Simulation summary

CuAl2 (copper dialuminide) in I4/mcm, no. 140, antimony atoms randomly occupying aluminum lattice sites, defect-to-lattice-site ratio 2.9:100, corresponding to 4% of the aluminum positions; DFT-PBEsol; typical Sb–Sb nearest-neighbor distance 4.94 angstrom; typical shortest Sb–Cu distance for each Sb atom 2.64 angstrom; typical shortest Sb–Al distance for each Sb atom 2.76 angstrom; typical Cu–Cu nearest-neighbor distance 2.42 angstrom; typical shortest Cu–Al distance for each Cu atom 2.53 angstrom; typical Al–Al nearest-neighbor distance 2.71 angstrom